Computed values

According to optB88-vdW//r²SCAN+rVV10, an inhibitor layer of hexamethyldisilazane (bound by SiMe3(NHSiMe3) + H* → SiC3H9* + SiC3H11N) on amorphous SiO2 with 4.1 OH per nm² (1.45 nm² cell) (remark: r2SCAN+rVV10 missed its lab check on layers' densities and losses; one patch of a glass that a learned potential made; the slab has a lower form) has a saturation coverage (until sites run out or further molecules gain over 0.5 eV less than the first) of 2.8 molecules per nm².
According to DD-r²SCAN, F on C's site next to P on Si's site in 4H-SiC (space group P63mc) (in its lowest form at each charge) (remark: not checked against measurements) has a transition level above valence band (+2/+1) of 2.09 eV, a pressure coefficient of the transition level's height above the valence band (+2/+1) of 11 meV/GPa and a pressure coefficient of the transition level's depth below the conduction band (+2/+1) of -8 meV/GPa.
At the HSE06 level, the Zn–N complex (Zn_Ga–N_O) in monoclinic InGaZnO₄ (space group P2/m) (Ga and Zn ordered in rows, charge +3, spin 1/2, on the O site with 1 Ga and 3 In at a mean 2.15 Å, about C1 symmetry, nucleus: N with 2 O at 1.34 to 1.35 Å and 1 In at 2.28 Å, part of the defect and with the most spin) shows a net p spin on the atom (in its PAW sphere) of 0.454 electrons.
According to rev-vdW-DF2, C₂H₂ on Rh(111) with 23.8 preadsorbed B atoms per nm² (1.01 nm² surface supercell) (remark: the surface itself rearranges; the layer rearranges into a lower form than its reference; the layer has a lower arrangement that the search missed) has a shortest bond from adsorbate C to surface B of 1.54 Å, a C-H bond length within the adsorbate of 1.10 Å and a C-C bond length within the adsorbate of 1.36 Å.
At the rev-vdW-DF2//r²SCAN+rVV10 level, the reaction Ga* + 2 Zn(CH3)2(g) → [2 Zn in Ga's place, with 1 CH3 adsorbed]* + Ga(CH3)3(g) at a top Ga atom (originally bonded to 3 O) on clean β-Ga₂O₃(010) surface (surface unit cell of 1.37 nm²) (remark: not checked against measurements; the surface is metastable, as it has a lower form) shows a reaction energy of the conversion of -2.18 eV.
At the r²SCAN on r²SCAN+rVV10 geometries level, reacted AlMe (turned into CH4Al (with H from the slab, on O)) on α-Al₂O₃ (0001) (hydroxylated, bridging OH: 15.3 nm⁻²) (adsorbed at an areal density of 0.73/nm²) (remark: other products may be lower) shows a shift of the vacuum level by the adsorbate (relative to the adsorbate-free surface) of 0.61 eV.
According to LAK + Boltzmann transport with a constant mean free path, cubic Ca₃Ir₄Ge₄ (space group I-43m) (r²SCAN geometry) (remark: not checked against measurements) has a transverse orbital magnetoresistance Δρ/ρ (averaged over three axes, with field times mean free path at 100 T nm) of 2.3 %, a transverse orbital magnetoresistance Δρ/ρ (averaged over three axes, with field times mean free path at 1000 T nm) of 64 %, a longitudinal orbital magnetoresistance Δρ/ρ (averaged over three axes, with field times mean free path at 100 T nm) of 1.5 % and a longitudinal orbital magnetoresistance Δρ/ρ (averaged over three axes, with field times mean free path at 1000 T nm) of 30 %.
At the RPBE level, a H interstitial defect (Hᵢ) in MnP-type NiSi (lowest-energy state along the hop path) (remark: not checked against measurements) shows a lowest principal value of the elastic dipole (positive if it expands the crystal) of 1.8 eV, a middle principal value of the elastic dipole (positive if it expands the crystal) of 4.0 eV and a highest principal value of the elastic dipole (positive if it expands the crystal) of 4.2 eV.
At the r²SCAN-D4//ωB97X-D3(BJ) level, the gas-phase dissociative ionization e⁻ + iPr-fmd → (CH3)2CHNCHN⁺ (rearranged) + iPr + 2 e⁻ (parent molecule: the neutral radical of the N,N'-diisopropylformamidinato ligand) (remark: not checked against measurements) shows a thermochemical threshold energy at 0 K of 9.38 eV.
At the HSE06 on r²SCAN geometries level, cleavage along a (111) plane doped with Al at Si sites in cubic Si (space group Fd-3m) (Al coverage 1.95 atoms nm⁻² or 1 per 4 primitive 1×1 cells, no net cell charge, cleavage through a 2.36 Å interlayer gap) (remark: not checked against measurements; may depend on the slab's thickness; less certain, as the guest may lift the face's reconstruction) shows a change in the relaxed work of separation per Al atom (its segregation energy from the crystal to the new surface, negative if it embrittles) of -1.17 eV, a relative change in the relaxed work of separation (from the pure crystal's) of -11.9 % and a relaxed work of separation (both faces together) of 2.69 J/m².
At the HSE06 level, W on Ga's site with added H near the interface of amorphous Al2O3 on amorphous InGaZnO4 (6.7 Å into the amorphous InGaZnO4 from interface 1) (remark: one site in one model; shallow levels aren't counted; includes a wider rearrangement of the stack) shows a stable charge across the gap of amorphous InGaZnO4 of 4 e.
According to r²SCAN, the 7-atomic-layer N-terminated rock-salt TiN(111) interlayer between two C11b-type WSi₂(110) slabs (stack listed bottom to top, 3:7:3 surface unit cells, maximum strain 1%, twist between close-packed rows of successive crystals 19° then 19°) (remark: this method missed its lab check; an idealized interface) has a work of adhesion (between the TiN and the upper WSi2) of 2.51 J/m².
According to LAK + Boltzmann transport with a constant mean free path, orthorhombic CaAuIn₂ (space group Cmcm) (r2SCAN-relaxed structure, a < c < b) (remark: not checked against measurements) has a transverse orbital magnetoresistance Δρ/ρ (averaged over three axes, with field times mean free path at 100 T nm) of 1.6 %, a transverse orbital magnetoresistance Δρ/ρ (averaged over three axes, with field times mean free path at 1000 T nm) of 33 %, a longitudinal orbital magnetoresistance Δρ/ρ (averaged over three axes, with field times mean free path at 100 T nm) of 0.66 % and a longitudinal orbital magnetoresistance Δρ/ρ (averaged over three axes, with field times mean free path at 1000 T nm) of 14 %.
According to HSE06, a near-interfacial C DB (three back bonds to Si) with added Cl in a stack of SiO₂ on {0001}-oriented 4H-SiC (1.0 Å into the 4H-SiC from its (000-1) carbon-face interface with SiO₂ (interface 2)) (remark: one site in one model; the site was built around H, so may be tight; a lower structure may be missing; not checked against measurements) has a passivation reaction energy (negative if exothermic) exchanging atoms with Cl2 molecules (Fermi level at mid-gap of 4H-SiC) of -0.40 eV and a passivation reaction energy (negative if exothermic) from HCl, releasing 1/2 H2 (Fermi level at mid-gap of 4H-SiC) of 0.58 eV.
At the RPBE//r²SCAN+rVV10 level, the ligand transfer F* + Zn(CH3)2 → CH3* + ZnF(CH3), which hands CH3 to a top Hf atom (originally bonded to 5 F and 1 O) on amorphous HfO₂ with 6.7 F/nm² (surface unit cell of 1.19 nm²) (remark: r2SCAN+rVV10 missed its lab check on barriers; a higher saddle may lie on the way; a lower path may exist; one patch of a glass that a learned potential made; the barrier may be largely the molecule's release from another site; the surface is metastable, as it has a lower form) shows an activation barrier (from the adsorbed state) of 0.94 eV, a transition-state energy (relative to the separated reactants) of 1.34 eV, a reverse barrier (from the adsorbed products) of 0.48 eV and an overall barrier (largest rise from any state to a later one, desorption included) of 1.34 eV.
At the RPBE//rev-vdW-DF2 level, the elementary step CH₃CH₂CH₂* → CH₃CHCH₂* + H* at the Al/Co-terminated (110) surface of CoAl (remark: not checked against measurements) shows a reaction energy (each species adsorbed separately) of -0.52 eV.
At the r²SCAN-D4/SMD//B3LYP-D4 level, the aqueous cleavage of the Ge-Si bond of Ge(GeH3)(SiH3)(OH)-SiH3 (a cluster model of SiGe) by F⁻ (3 further explicit waters, etchant at 1 mol/L, direct path with no adduct) (remark: this method missed its lab check; no saddle was found, so a constrained structure stands in for it) shows a Gibbs energy of the first transition state relative to the separated reactants (Ge-F forms and Ge-Si breaks, 25 °C) of 140.9 kJ/mol.
At the HSE06 on r²SCAN geometries level, an O atom (bonded to 4 In at 2.08 to 2.25 Å) in amorphous In2O3 (defect-free, quenched sample 1) (remark: such values missed their lab check; a learned potential made the glass; the sign means little, as η is near 1) shows a quadrupole coupling C_Q of ¹⁷O of 1.39 MHz.
At the r²SCAN level, an As dangling bond (backed by one Al, one Ga and one In) with added H near the interface of Al2O3 on As-terminated In0.5Ga0.5As(001) (0.8 Å into the In0.5Ga0.5As from interface 2, the lower As-terminated (001) face of In0.5Ga0.5As against Al2O3) (remark: one site in one model; a lower structure may be missing; not checked against measurements) shows a binding energy (positive if bound) relative to a free H atom (Fermi level at the CBM of In0.5Ga0.5As) of 2.58 eV.
According to r²SCAN+rVV10, the reaction N-Hf(NEtMe)3* + NH3 → N-Hf(NH2)(NEtMe)2* + HNEtMe (co-reactant's ligand exchange; following N-H* + Hf(NEtMe)4 → N-Hf(NEtMe)3* + HNEtMe; the grafted Hf is bonded to one NH and one NH2 of the surface) on β-Si₃N₄ (0001) surface with NH₂ and NH densities of 6.0 and 6.0 nm⁻², respectively (surface cell area 1.50 nm²) has a Bader charge of the reacting Hf atom at the transition state of 2.49 e and a Bader charge of the reacting H atom at the transition state of 0.48 e.
At the harmonic transition-state theory on r²SCAN+rVV10//rev-vdW-DF2 level, the reaction MoCl* → Mo* + Cl* on Mo(321) precovered with 16.2 Si per nm² (1.11 nm² cell) (remark: the same calculation in rev-vdW-DF2 missed its lab check on clean surfaces' barriers; the surface itself rearranges; the layer rearranges into a higher form than its reference, and a lower one may exist) shows a log10 of the backward rate constant in s⁻¹ (300 °C, per site at unit coverages) of 9.7.
At the HSE06 on r²SCAN geometries level, a Zn atom (bonded to 4 O; 2.72 Å from the defect) at an O vacancy holding one H (charge -1; as H on metal; the missing O was bonded to 1 In and 2 Zn; nearest metals Zn at 1.6 Å, Zn at 1.9 Å, In at 2.0 Å, Zn at 3.0 Å and Zn at 3.1 Å) in amorphous In-Ga-Zn oxide (In:Ga:Zn = 1:1:2) (remark: such values missed their lab check; a learned potential made the glass; it may ionize in a larger cell; metals trap two of the electrons, and in HSE06 such forms are almost never as stable as charge +1) shows a quadrupole coupling C_Q of ⁶⁷Zn of -37.0 MHz.
According to HSE06 on r²SCAN+rVV10 geometries, wz-Ga₀.₇₅Sc₀.₂₅N with a cation-site Gd concentration of 8.33% (zero stress, single Ga₃₂Sc₁₂Gd₄N₄₈ SQS, homogeneous polarization switching via the nonpolar h-BN-like phase) (remark: 4f levels left out) has a calculated band gap (at the transition state) of 2.51 eV.
According to a collision-limit estimate on PBE0-D3(BJ), the gas-phase reaction GeH3 → GeH2 + H (remark: not checked against measurements) has a log10 of an upper bound on the high-pressure rate constant in s⁻¹ (200 °C) of -10.9, a log10 of an upper bound on the high-pressure rate constant in s⁻¹ (300 °C) of -6.2 and a log10 of an upper bound on the high-pressure rate constant in s⁻¹ (400 °C) of -2.9.